First-principles data

InGaZnO4 in a low-density amorphous state at 5.53 g/cm³, Zn atom (bonded to 5 O at 1.93 to 2.14 Å), quenched structure 6, no defects; HSE06 on r2SCAN geometries (remark: such values missed their lab check; a learned potential made the glass); C_Q(⁶⁷Zn): 17.5 MHz